Relaxed structures from a DFT study of these cases, among others:
- the reaction OH(surface) + HCl(g) → Cl(surface) + H2O(g) on Ge(100)-(2×1), with one OH and one H on each dimer, and every OH on the same side of the row, after replacing 0.8 OH per nm² by Cl
- the reaction OH(surface) + 1/2 Cl2(g) → Cl(surface) + 1/2 O2(g) + 1/2 H2(g) on Ge(100)-(2×1), with one OH and one H on each dimer, and every OH on the same side of the row, after replacing 0.8 OH per nm² by Cl
- the removal of one surface atom as GeCl(g) on Ge(100)-(2×1), with one OH and one H on each dimer, and every OH on the same side of the row, after replacing 0.8 OH per nm² by Cl
- the removal of one surface atom as GeH(g) on Ge(100)-(2×1), with one OH and one H on each dimer, and every OH on the same side of the row
- the reaction OH(surface) + HCl(g) → Cl(surface) + H2O(g) on Ge(100)-(2×1), with one OH and one H on each dimer, and every OH on the same side of the row, after replacing 1.6 OH per nm² by Cl
- the reaction OH(surface) + 1/2 Cl2(g) → Cl(surface) + 1/2 O2(g) + 1/2 H2(g) on Ge(100)-(2×1), with one OH and one H on each dimer, and every OH on the same side of the row, after replacing 1.6 OH per nm² by Cl
- the removal of one surface atom as GeCl(g) on Ge(100)-(2×1), with one OH and one H on each dimer, and every OH on the same side of the row, after replacing 1.6 OH per nm² by Cl
- the removal of one surface atom as GeCl2(g) on Ge(100)-(2×1), with one OH and one H on each dimer, and every OH on the same side of the row, after replacing 1.6 OH per nm² by Cl

They can include metastable forms and reference structures, such as a clean host or a free molecule. Learned potentials proposed many of the starting structures, and made any amorphous part.

The starting surface (Ge56H24O4), relaxed in r2SCAN+rVV10 with the first 32 atoms held:
84
Lattice="11.3135 0 0 0 11.3135 0 0 0 31" pbc="T T F"
H 3.679 0.85 2.012
H 9.329 0.845 2
H 4.81 1.982 2.005
H 10.466 1.981 2.005
H 0.845 3.673 2
H 6.507 3.678 2.012
H 1.98 4.81 2.005
H 7.639 4.811 2.005
H 3.673 6.502 2
H 9.335 6.507 2.012
H 4.809 7.637 2.005
H 10.467 7.639 2.005
H 0.85 9.335 2.012
H 6.502 9.33 2
H 1.982 10.467 2.005
H 7.637 10.466 2.005
Ge 2.828 0 2.94
Ge 8.485 0 2.94
Ge 0 2.828 2.94
Ge 5.657 2.828 2.94
Ge 2.828 5.657 2.94
Ge 8.485 5.657 2.94
Ge 0 8.485 2.94
Ge 5.657 8.485 2.94
Ge 1.414 1.414 4.354
Ge 7.071 1.414 4.354
Ge 4.243 4.243 4.354
Ge 9.899 4.243 4.354
Ge 1.414 7.071 4.354
Ge 7.071 7.071 4.354
Ge 4.243 9.899 4.354
Ge 9.899 9.899 4.354
Ge 11.292 0.022 5.762
Ge 2.807 2.849 5.762
Ge 8.506 2.809 5.761
Ge 0.02 5.636 5.761
Ge 5.636 5.678 5.762
Ge 2.849 8.466 5.761
Ge 8.463 8.506 5.762
Ge 5.676 11.293 5.761
Ge 4.243 1.416 7.094
Ge 7.074 4.247 7.093
Ge 9.9 7.072 7.092
Ge 1.418 9.904 7.093
Ge 9.898 1.414 7.251
Ge 1.411 4.241 7.251
Ge 4.24 7.07 7.251
Ge 7.068 9.898 7.252
Ge 5.669 2.822 8.459
Ge 8.493 5.655 8.465
Ge 0.013 8.478 8.457
Ge 2.836 11.312 8.467
Ge 8.482 0 8.705
Ge 11.311 2.828 8.71
Ge 2.825 5.656 8.706
Ge 5.653 8.485 8.71
Ge 1.486 1.343 10.013
Ge 7.001 1.484 10.018
Ge 4.319 4.17 9.996
Ge 9.827 4.314 10.018
Ge 7.144 7.001 10.01
Ge 1.345 7.141 10.018
Ge 9.976 9.826 9.991
Ge 4.17 9.969 10.02
Ge 3.38 2.297 11.248
Ge 6.2 5.12 11.25
Ge 9.036 7.955 11.245
Ge 5.146 0.509 11.28
Ge 7.973 3.339 11.279
Ge 10.802 6.168 11.279
Ge 2.315 8.995 11.282
Ge 0.54 10.773 11.25
H 5.513 0.146 12.727
H 8.34 2.976 12.726
H 11.171 5.804 12.726
H 2.682 8.628 12.728
O 0.129 0.026 12.908
O 3.014 2.909 12.901
O 5.802 5.699 12.906
O 8.673 8.574 12.897
H 5.186 5.102 13.346
H 10.796 10.757 13.322
H 2.43 2.309 13.379
H 8.096 7.973 13.381

The surface at one coverage (ClGe56H23O3), relaxed in r2SCAN+rVV10 with the first 32 atoms held:
83
Lattice="11.3135 0 0 0 11.3135 0 0 0 31" pbc="T T F"
H 3.679 0.85 2.012
H 9.329 0.845 2
H 4.81 1.982 2.005
H 10.466 1.981 2.005
H 0.845 3.673 2
H 6.507 3.678 2.012
H 1.98 4.81 2.005
H 7.639 4.811 2.005
H 3.673 6.502 2
H 9.335 6.507 2.012
H 4.809 7.637 2.005
H 10.467 7.639 2.005
H 0.85 9.335 2.012
H 6.502 9.33 2
H 1.982 10.467 2.005
H 7.637 10.466 2.005
Ge 2.828 0 2.94
Ge 8.485 0 2.94
Ge 0 2.828 2.94
Ge 5.657 2.828 2.94
Ge 2.828 5.657 2.94
Ge 8.485 5.657 2.94
Ge 0 8.485 2.94
Ge 5.657 8.485 2.94
Ge 1.414 1.414 4.354
Ge 7.071 1.414 4.354
Ge 4.243 4.243 4.354
Ge 9.899 4.243 4.354
Ge 1.414 7.071 4.354
Ge 7.071 7.071 4.354
Ge 4.243 9.899 4.354
Ge 9.899 9.899 4.354
Ge 11.291 0.02 5.762
Ge 8.502 2.804 5.76
Ge 2.808 2.851 5.762
Ge 0.021 5.643 5.762
Ge 5.634 5.678 5.761
Ge 2.845 8.461 5.759
Ge 8.465 8.507 5.763
Ge 5.682 11.296 5.759
Ge 4.249 1.417 7.089
Ge 7.061 4.232 7.09
Ge 9.903 7.079 7.099
Ge 1.406 9.891 7.091
Ge 1.417 4.251 7.25
Ge 9.895 1.411 7.252
Ge 4.239 7.069 7.251
Ge 7.076 9.905 7.253
Ge 8.498 5.634 8.44
Ge 2.849 11.289 8.435
Ge 5.649 2.828 8.478
Ge 11.306 8.495 8.489
Ge 8.482 0.004 8.726
Ge 0 2.832 8.691
Ge 2.826 5.662 8.72
Ge 5.653 8.492 8.696
Ge 1.496 1.328 9.941
Ge 6.994 1.492 10.027
Ge 4.308 4.177 10.038
Ge 9.827 4.304 10.012
Ge 7.141 6.983 9.957
Ge 1.345 7.155 10.027
Ge 4.171 9.967 10.017
Ge 9.976 9.854 10.061
Ge 3.338 2.258 11.233
Ge 9.022 7.905 11.208
Ge 5.143 0.508 11.282
Ge 7.975 3.344 11.287
Ge 6.205 5.128 11.257
Ge 10.81 6.153 11.276
Ge 2.32 9.007 11.294
Ge 0.569 10.813 11.275
H 5.496 0.142 12.731
H 8.35 2.981 12.731
H 11.133 5.812 12.737
H 2.7 8.638 12.735
O 0.132 0.045 12.921
O 2.628 2.546 12.865
O 5.666 5.577 12.909
H 0.74 0.737 13.213
H 6.273 6.213 13.307
Cl 8.314 8.283 13.259
H 3.222 3.033 13.448

The surface at one coverage (Cl2Ge56H22O2), relaxed in r2SCAN+rVV10 with the first 32 atoms held:
82
Lattice="11.3135 0 0 0 11.3135 0 0 0 31" pbc="T T F"
H 3.679 0.85 2.012
H 9.329 0.845 2
H 4.81 1.982 2.005
H 10.466 1.981 2.005
H 0.845 3.673 2
H 6.507 3.678 2.012
H 1.98 4.81 2.005
H 7.639 4.811 2.005
H 3.673 6.502 2
H 9.335 6.507 2.012
H 4.809 7.637 2.005
H 10.467 7.639 2.005
H 0.85 9.335 2.012
H 6.502 9.33 2
H 1.982 10.467 2.005
H 7.637 10.466 2.005
Ge 2.828 0 2.94
Ge 8.485 0 2.94
Ge 0 2.828 2.94
Ge 5.657 2.828 2.94
Ge 2.828 5.657 2.94
Ge 8.485 5.657 2.94
Ge 0 8.485 2.94
Ge 5.657 8.485 2.94
Ge 1.414 1.414 4.354
Ge 7.071 1.414 4.354
Ge 4.243 4.243 4.354
Ge 9.899 4.243 4.354
Ge 1.414 7.071 4.354
Ge 7.071 7.071 4.354
Ge 4.243 9.899 4.354
Ge 9.899 9.899 4.354
Ge 11.29 0.026 5.761
Ge 2.809 2.842 5.761
Ge 8.507 2.808 5.765
Ge 0.019 5.636 5.76
Ge 5.641 5.677 5.762
Ge 2.852 8.461 5.762
Ge 8.462 8.508 5.76
Ge 5.675 11.295 5.762
Ge 4.243 1.413 7.102
Ge 7.074 4.243 7.099
Ge 9.893 7.069 7.088
Ge 1.418 9.907 7.083
Ge 1.408 4.232 7.244
Ge 9.897 1.414 7.263
Ge 4.25 7.07 7.255
Ge 7.072 9.906 7.251
Ge 11.304 8.501 8.438
Ge 5.657 2.833 8.467
Ge 8.489 5.657 8.473
Ge 2.827 11.305 8.47
Ge 8.472 0.011 8.723
Ge 0.002 2.826 8.724
Ge 2.835 5.63 8.688
Ge 5.668 8.49 8.71
Ge 1.348 7.137 9.946
Ge 1.507 1.35 10.026
Ge 6.983 1.503 10.03
Ge 4.306 4.156 10.022
Ge 9.806 4.292 10.035
Ge 7.151 7.006 10.02
Ge 9.958 9.821 10.01
Ge 4.196 9.986 10.02
Ge 10.78 6.218 11.204
Ge 2.343 8.96 11.24
Ge 0.55 10.755 11.237
Ge 5.127 0.538 11.301
Ge 3.36 2.299 11.305
Ge 7.949 3.348 11.316
Ge 6.187 5.126 11.279
Ge 9.001 7.976 11.289
H 5.514 0.148 12.733
H 2.968 2.684 12.736
H 8.671 8.325 12.744
H 8.327 2.975 12.754
O 2.902 8.436 12.86
O 5.811 5.504 12.988
H 5.161 6.213 13.067
Cl 0.153 5.794 13.249
H 2.204 7.966 13.333
Cl 0.009 11.253 13.292

The surface at one coverage (Cl3Ge56H21O), relaxed in r2SCAN+rVV10 with the first 32 atoms held:
81
Lattice="11.3135 0 0 0 11.3135 0 0 0 31" pbc="T T F"
H 3.679 0.85 2.012
H 9.329 0.845 2
H 4.81 1.982 2.005
H 10.466 1.981 2.005
H 0.845 3.673 2
H 6.507 3.678 2.012
H 1.98 4.81 2.005
H 7.639 4.811 2.005
H 3.673 6.502 2
H 9.335 6.507 2.012
H 4.809 7.637 2.005
H 10.467 7.639 2.005
H 0.85 9.335 2.012
H 6.502 9.33 2
H 1.982 10.467 2.005
H 7.637 10.466 2.005
Ge 2.828 0 2.94
Ge 8.485 0 2.94
Ge 0 2.828 2.94
Ge 5.657 2.828 2.94
Ge 2.828 5.657 2.94
Ge 8.485 5.657 2.94
Ge 0 8.485 2.94
Ge 5.657 8.485 2.94
Ge 1.414 1.414 4.354
Ge 7.071 1.414 4.354
Ge 4.243 4.243 4.354
Ge 9.899 4.243 4.354
Ge 1.414 7.071 4.354
Ge 7.071 7.071 4.354
Ge 4.243 9.899 4.354
Ge 9.899 9.899 4.354
Ge 11.288 0.023 5.757
Ge 8.503 2.808 5.756
Ge 2.805 2.853 5.76
Ge 0.022 5.636 5.763
Ge 5.636 5.674 5.759
Ge 2.848 8.466 5.755
Ge 8.47 8.505 5.761
Ge 5.68 11.291 5.761
Ge 4.242 1.417 7.082
Ge 7.071 4.239 7.088
Ge 9.904 7.073 7.092
Ge 1.408 9.896 7.078
Ge 9.896 1.419 7.246
Ge 4.24 7.07 7.24
Ge 1.414 4.243 7.259
Ge 7.08 9.901 7.252
Ge 2.814 0.009 8.432
Ge 8.486 5.656 8.448
Ge 5.656 2.822 8.456
Ge 0.008 8.486 8.459
Ge 8.493 0.004 8.712
Ge 11.296 2.835 8.708
Ge 2.828 5.669 8.708
Ge 5.664 8.475 8.687
Ge 1.452 1.323 9.992
Ge 7.026 1.512 10.016
Ge 4.34 4.199 9.995
Ge 9.812 4.326 10.011
Ge 7.131 6.977 9.997
Ge 1.337 7.141 10.021
Ge 10.001 9.847 10.008
Ge 4.162 9.961 9.952
Ge 5.112 0.525 11.189
Ge 3.339 2.315 11.19
Ge 9.033 7.941 11.207
Ge 7.957 3.377 11.293
Ge 6.186 5.134 11.295
Ge 10.799 6.166 11.28
Ge 2.313 9.017 11.257
Ge 0.532 10.793 11.303
H 8.342 2.986 12.725
H 5.789 5.528 12.721
H 11.139 5.815 12.732
H 0.146 11.189 12.732
O 2.802 8.474 12.887
Cl 2.826 2.819 13.242
Cl 8.475 8.479 13.242
H 3.409 9.099 13.302
Cl 5.492 11.229 13.251

The surface at one coverage (Cl4Ge56H20), relaxed in r2SCAN+rVV10 with the first 32 atoms held:
80
Lattice="11.3135 0 0 0 11.3135 0 0 0 31" pbc="T T F"
H 3.679 0.85 2.012
H 9.329 0.845 2
H 4.81 1.982 2.005
H 10.466 1.981 2.005
H 0.845 3.673 2
H 6.507 3.678 2.012
H 1.98 4.81 2.005
H 7.639 4.811 2.005
H 3.673 6.502 2
H 9.335 6.507 2.012
H 4.809 7.637 2.005
H 10.467 7.639 2.005
H 0.85 9.335 2.012
H 6.502 9.33 2
H 1.982 10.467 2.005
H 7.637 10.466 2.005
Ge 2.828 0 2.94
Ge 8.485 0 2.94
Ge 0 2.828 2.94
Ge 5.657 2.828 2.94
Ge 2.828 5.657 2.94
Ge 8.485 5.657 2.94
Ge 0 8.485 2.94
Ge 5.657 8.485 2.94
Ge 1.414 1.414 4.354
Ge 7.071 1.414 4.354
Ge 4.243 4.243 4.354
Ge 9.899 4.243 4.354
Ge 1.414 7.071 4.354
Ge 7.071 7.071 4.354
Ge 4.243 9.899 4.354
Ge 9.899 9.899 4.354
Ge 11.291 0.023 5.761
Ge 2.808 2.849 5.757
Ge 8.505 2.808 5.757
Ge 0.022 5.635 5.761
Ge 5.634 5.679 5.761
Ge 2.849 8.465 5.757
Ge 8.464 8.506 5.757
Ge 5.679 11.292 5.761
Ge 4.242 1.416 7.084
Ge 7.072 4.243 7.084
Ge 9.899 7.073 7.083
Ge 1.416 9.9 7.084
Ge 9.896 1.418 7.25
Ge 1.417 4.24 7.25
Ge 4.24 7.075 7.25
Ge 7.074 9.897 7.25
Ge 2.828 0.002 8.447
Ge 5.657 2.83 8.447
Ge 8.485 5.658 8.447
Ge 0 8.487 8.447
Ge 8.485 0.001 8.705
Ge 0 2.829 8.705
Ge 2.828 5.658 8.705
Ge 5.657 8.486 8.705
Ge 1.473 1.325 9.999
Ge 6.981 1.475 9.998
Ge 4.334 4.186 9.998
Ge 9.841 4.335 9.999
Ge 7.13 6.982 9.999
Ge 1.324 7.131 9.998
Ge 9.991 9.843 9.999
Ge 4.185 9.992 9.999
Ge 3.373 2.286 11.211
Ge 7.941 3.375 11.212
Ge 9.03 7.943 11.212
Ge 2.284 9.032 11.211
Ge 5.144 0.516 11.292
Ge 6.17 5.145 11.292
Ge 10.8 6.173 11.292
Ge 0.513 10.802 11.293
H 5.501 0.16 12.736
H 5.814 5.502 12.737
H 11.158 5.816 12.736
H 0.156 11.158 12.737
Cl 2.814 2.849 13.238
Cl 8.502 2.81 13.238
Cl 2.847 8.468 13.237
Cl 8.47 8.508 13.238
